- Ag2HgGeTe2S2 [C2]: HSE06 hybrid DFT calculated lowest direct bandgap 1.05 eV, calculated SOC-corrected band gap 0.92 eV
- MgCdGe2P4 [I-4]: HSE06 hybrid DFT calculated lowest direct bandgap 2.19 eV, calculated SOC-corrected band gap 2.18 eV, density 3.79 g/cm^3, signed distance to the hull of all other phases (positive above) -1 meV/atom
- InSnBr3 [R3c]: r2SCAN+rVV10 calculated lowest direct bandgap 2.98 eV
- Bi3AsTe6 [R3m]: HSE06+D3 calculated lowest direct bandgap 0.45 eV, density 7.95 g/cm^3, signed distance to the hull of all other phases (positive above) 19 meV/atom
- Na2CrF4 [P2_1/c]: r2SCAN+U calculated lowest direct bandgap 2.58 eV
- BaSiO3 (barium metasilicate) [P2_1/c]: HSE06 hybrid DFT calculated lowest direct bandgap 6.49 eV
- ZnIn2SnO6 [R3]: HSE06 hybrid DFT calculated lowest direct bandgap 3.00 eV
- Bi2Sn2Te5 [P-3m1]: HSE06 hybrid DFT calculated lowest direct bandgap 0.70 eV
- KRuF6 (potassium hexafluororuthenate(V)) [R-3m]: HSE06 hybrid DFT calculated lowest direct bandgap 3.91 eV, calculated SOC-corrected band gap 3.80 eV
- K2Cd2Ge2O7 [C2221]: PBE0 calculated lowest direct bandgap 4.71 eV, calculated SOC-corrected band gap 4.61 eV, density 4.29 g/cm^3, signed distance to the hull of all other phases (positive above) 0 meV/atom
- Ge2SiS6 [C2/c]: HSE06 hybrid DFT calculated lowest direct bandgap 2.88 eV
- HfV3O9 [Cc]: r2SCAN+U calculated lowest direct bandgap 1.98 eV, calculated SOC-corrected band gap 1.97 eV
- pyrochlore gadolinium zirconate: HSE06 hybrid DFT calculated lowest direct bandgap 4.71 eV, calculated SOC-corrected band gap 4.59 eV
- ZrSnO3 [R3m]: HSE06 hybrid DFT calculated lowest direct bandgap 3.76 eV
- AgCuHgSnS4 [I-4]: HSE06 hybrid DFT calculated lowest direct bandgap 0.83 eV, calculated SOC-corrected band gap 0.81 eV, density 5.55 g/cm^3, signed distance to the hull of all other phases (positive above) 4 meV/atom
- Na2ZrS3 [C2/m]: r2SCAN meta-GGA calculated lowest direct bandgap 2.29 eV
- Mn3TeO6 (manganese orthotellurate) [R-3]: HSE06 hybrid DFT calculated lowest direct bandgap 2.51 eV
- Hg4ZnTe5 [R3m]: HSE06+D3 calculated lowest direct bandgap 0.34 eV, calculated SOC-corrected band gap 0.00 eV, density 7.75 g/cm^3, signed distance to the hull of all other phases (positive above) 12 meV/atom
- YCuTe2 [P3m1]: HSE06 hybrid DFT calculated lowest direct bandgap 2.10 eV
- Ba2YPaO6 [Fm-3m]: HSE06 hybrid DFT calculated lowest direct bandgap 5.56 eV
- Ca2FeIrO6 [P2_1/c]: HSE06 hybrid DFT calculated lowest direct bandgap 1.43 eV
- Mg2Sn3O8 [P6_3mc]: HSE06 hybrid DFT calculated lowest direct bandgap 4.03 eV, calculated SOC-corrected band gap 4.03 eV, density 5.62 g/cm^3, signed distance to the hull of all other phases (positive above) 64 meV/atom
- Ba3Sr4O7 [Immm]: HSE06 hybrid DFT calculated lowest direct bandgap 3.86 eV, calculated SOC-corrected band gap 3.78 eV
- ErTeI [Pmmn]: HSE06 hybrid DFT (remark: 4f levels left out) calculated lowest direct bandgap 2.01 eV, calculated SOC-corrected band gap 1.74 eV